## TaSnSi8C10 (Pm)
rev-vdW-DF2 results
remark: doubtful: it includes the strain energy of another functional's geometry
energy of mixing from SnSi4C5 and TaSi4C5 in the R3m structure: 9.472 meV/atom